Q: What does LDA give for a two-dimensional crystal of MoVTe₄ (space group #51) (2 layers thick)?
A: The density of states within about 0.2 eV of the Fermi level is 0.665 states/eV per atom.

Q: What does LDA give for fluorite-type LaH₂?
A: The density of states within about 0.2 eV of the Fermi level is 0.318 states/eV per atom and the mean Fermi velocity is 5.082 10⁵ m/s.

Task: estimate the GGA-PBE result for ε-Fe (remark: doubtful).
Answer: density of states within about 0.2 eV of the Fermi level 1.277 states/eV per atom and mean Fermi velocity 3.592 10⁵ m/s

Task: estimate the GGA-PBE result for a two-dimensional crystal of TaS₂ (space group #166) (2 layers thick).
Answer: density of states within about 0.2 eV of the Fermi level 0.474 states/eV per atom

Task: estimate the GGA-PBE result for MoP (space group #187).
Answer: density of states within about 0.2 eV of the Fermi level 0.383 states/eV per atom and mean Fermi velocity 6.292 10⁵ m/s

Task: estimate the WC result for a slab model of the (001) surface of CrO₂ (roughly 7 Å in thickness, outermost O sites occupied by Se).
Answer: density of states within about 0.2 eV of the Fermi level 0.501 states/eV per atom, spin polarisation near the Fermi level 81.91 % and largest spin moment on one atom 2.039 μB

Task: estimate the GGA-PBE result for the (110) surface of CoNiGeSi (space group P4mm) (6.6 Å film).
Answer: density of states within about 0.2 eV of the Fermi level 0.662 states/eV per atom

Task: estimate the PBE+D3 result for a slab model of the (101̄0) surface of Mg₂ZnO₃ (around 10 Å thick, {211} surface in the parent cubic setting, substitutional Cu on the outermost Mg sites).
Answer: density of states within about 0.2 eV of the Fermi level 0.422 states/eV per atom